First-principles data

Within SCAN, In3GaAsBi3 (Pmm2, orthorhombic) (remark: doubtful: it includes the strain energy of another functional's geometry) is found to have a heat of formation of -0.08 eV/atom.